Calculated properties

- hexagonal WAlC2 (No. 187): r2SCAN meta-GGA mean atomic volume 10.2 Å³ per atom
- HgBr (I4/mmm): r²SCAN+D4, averaged at 300 K direction-averaged hole mass 0.98 mₑ
- layered perovskite LiLaTiO4: r2SCAN meta-GGA high-frequency dielectric constant ε_∞ 4.58, min. optical phonon freq. 76 cm-1, maximum phonon frequency ω_max at Γ (with NAC) 885 cm-1, frequency ω for in-phase motion of lithium and its periodic copies 391 cm-1
- monoclinic cadmium thiocyanate (No. 14): r2SCAN meta-GGA ρ 2.92 g/cc, energy above the convex hull of competing phases 336 meV atom⁻¹, cohesive energy per atom 4.44 eV per atom
- rhombohedral ErBiO3 (No. 161): r2SCAN meta-GGA ρ 9.10 g/cc, energy above the convex hull of competing phases 43 meV atom⁻¹
- tetragonal SrCaPb2S4 (No. 129): r2SCAN meta-GGA hole effective mass in the heaviest direction 16.94 mₑ, splitting between the top two valence bands at the VBM 0.17 eV, mean effective mass m* of the heavier charge carrier 0.28 mₑ
- monoclinic Na3Pb2Cl7 (No. 8): DFT (PBEsol) high-frequency dielectric constant ε_∞ 3.63, lowest optical phonon frequency at Γ 28 cm-1, maximum phonon frequency ω_max at Γ (with NAC) 243 cm-1, mean wavenumber of the polar vibrational modes 71 cm-1
- ZnGeSbP (P2221): r²SCAN+rVV10 magnetization M 0.00 μB/atom
- rhombohedral TiMoRu2As2 (No. 160): HSE06 hybrid DFT theoretical lowest direct bandgap 0.89 eV
- low-temperature LaIr2Si2, wavelength: 633, thickness: 10: DFT (PBEsol) C* value in CIELAB colour space 3, integrated solar absorptance A_sol of an optically flat surface 49 %, light transmittance τ_v of a layer of thickness 10 nm under daylight illumination 28 %, hyperbolic bandwidth 0.00 eV, reflectance difference between polarizations at 633 nm 9 points
- Rb3Pd2CuTe2 (Cm), no spin: r2SCAN meta-GGA theoretical lowest direct bandgap 0.76 eV
- hexagonal Li2IrPt (No. 187): r2SCAN meta-GGA ρ 12.44 g/cc, cohesive energy per atom 4.43 eV per atom, DOS at E_F 0.50 per eV per atom
- rhombohedral Ba2Pd (No. 166): r2SCAN meta-GGA mean atomic volume 46.4 Å³ per atom
- Ge2P2S6 (Pc): r²SCAN+rVV10 mean atomic volume 22.8 Å³ per atom
- Ce3Pt3Sb4 (I-43d): r2SCAN meta-GGA E_f -1.18 eV per atom
- tetragonal TiPd3 (No. 139): DFT (PBEsol) minimum eigenvalue of the electron-phonon resistivity tensor ρ_e-ph at 300 K 8.40 μΩ cm, electrical resistivity anisotropy ratio (max/min) 4.02, Ziman resistivity ρ_e-ph at T = 77 K 1.54 μΩ cm, temperature coefficient of the phonon-limited resistivity at 300 K 0.368 % per K, electron mean free time in the Drude model at 300 K 41.8 fs, DFT-PBEsol intraband plasma frequency 3.23 eV
- tetragonal Th2Zn (No. 140): r2SCAN meta-GGA ρ 10.89 g/cc, energy above the convex hull of competing phases -7 meV atom⁻¹, cohesive energy per atom 4.62 eV per atom, DOS at E_F 0.92 per eV per atom
- rhombohedral KCu4P2 (No. 166): r2SCAN meta-GGA lowest plasma frequency ω_p along any direction 0.24 eV, maximum plasma frequency over all directions 4.97 eV, √⟨v_F²⟩ 6.77 10⁵ m/s, ρλ product 21.4 10⁻¹⁶ Ω m², resistivity times electron mean free path along the axis where the product is smallest 14.3 10⁻¹⁶ Ω m², spin polarization of the current (negative for minority spin) 0.0 %
- orthorhombic Bi2O2(CN2) (No. 64): r²SCAN+rVV10 magnetization M 0.00 μB/atom
- tetragonal Ni2PdZn2 (No. 139): r2SCAN meta-GGA ρ 9.60 g/cc, energy above the convex hull of competing phases 56 meV atom⁻¹, cohesive energy per atom 3.55 eV per atom, DOS at E_F 0.49 per eV per atom
- tetragonal NbSiAs (No. 129): r2SCAN meta-GGA phonon-limited resistivity at 300 K along the most conductive direction (r2SCAN) 37.26 μΩ cm, resistivity anisotropy ρ_max/ρ_min (r2SCAN) 1.38, Ziman resistivity ρ_e-ph at T = 77 K 5.26 μΩ cm, r2SCAN phonon-limited TCR at 300 K 0.381 % per K, Drude relaxation time at 300 K (r2SCAN) 26.0 fs, ħω_p (r²SCAN) 2.14 eV
- rhombohedral hafnium tin carbide (No. 166): DFT (PBEsol) resistivity ρ at 300 K 22.1 μΩ cm
- hexagonal Lu3Ru3SiAs2 (No. 189): r2SCAN meta-GGA E_f -1.10 eV per atom
- trigonal Cs2PdAu (No. 164): r²SCAN+rVV10 photon-energy span of the optically clear window above the lowest-lying plasmon mode 0.00 eV, hyperbolic bandwidth 0.89 eV, C* value in CIELAB colour space 10, CIE 1976 lightness (L*) 62, a* value 7, b* component in CIE L*a*b* color space 7